First-principles data

| Crystal | Symmetry | Method | Highest phonon energy ħω_max [meV] |
|---|---|---|---|
| Hf₄AlSnC₂ | P6̄m2, no. 187 | DFT-r2SCAN | 78 |
| Ca2Au6Ge3 | P-62m | PBEsol + SOC | 29 |
| Ti₂AlN | P6₃/mmc, no. 194 | DFT-r2SCAN | 77 |
| indium(III) antimonide-IV | Cmcm, no. 63 | DFT-r2SCAN | 19 |